Simulation summary

compound, case, functional, remark, ground-state partial charge on Cl from Bader analysis [e], "Bader atomic charge q(Cl) in the core-hole final state, hole charge counted [e]", "ΔN_Bader of the adsorbate (core-hole state minus ground state, overestimates charge transfer)"
Ir(111) with one fcc-bound O atom per four top-layer Ir atoms (2×2 periodicity), "Cl atom (bonded to Ga; one of 2 alike) of intact adsorbed GaCl3, coverage = 0.98/nm2", r²SCAN on r²SCAN+rVV10 geometries, "at best metastable, as a reacted form is lower", -0.55, 0.10, 0.40